First-principles data

Experimentally, Ni3Fe (Pm-3m) has a saturation moment per atom of 1.22 μB (single crystal, 300 K, atomically ordered, volume magnetization).
Q: What does WC give for L12 Ni3Fe (space group Pm-3m)?
A: The net spin moment is 1.18 Bohr magnetons per atom.

Q: What does PBE+D3(BJ) give for W2MoReS8 (space group P-6m2, No. 187)?
A: The net spin moment is 0.03 Bohr magnetons per atom.

Task: estimate the DFT-PBE result for LiNbNCl (space group P-6m2, No. 187) (at 6 GPa).
Answer: N(E) within ~0.2 eV of E_F 0.491 states/eV per atom

Task: estimate the PET-OMat-S (machine-learned potential) result for InGaAlSb3 (space group Imm2, No. 44) (-1% biaxial strain in the (100) plane) (remark: without LO-TO splitting).
Answer: top zone-centre optical mode 310 cm⁻¹

Q: What does PBE+U give for Sr2VTaO6 (space group I4/m, No. 87)?
A: The net spin moment is 0.00 Bohr magnetons per atom.

Experimentally, unstrained FeSO4 (CrVO4 type, Cmcm) has an ordered moment of 4.1 μB (for Fe).
Q: What does DFT-PBEsol give for beta-iron(II) sulphate (+3% uniaxial strain along [001])?
A: The largest local magnetic moment (spin contribution) is 3.596 Bohr magnetons, the elastic strain energy is 2.378 meV per atom and the uniaxial stress σ (positive in tension) is 2.417 GPa.

Task: estimate the DFT-PBEsol result for ordered MoTiSi1.5Ge0.5 (space group Pm, No. 6).
Answer: lattice parameter a 5.108 Å, cell length b 2.951 Å, c 7.863 Å, D_calc 6.227 g/cm^3, mean NN distance 2.564 Å and conventional-cell β 90.00 °

Task: estimate the rVV10 result for trigonal GST147 (-2.4% biaxial strain in the (0001) plane).
Answer: V/N 32.4 Å3/atom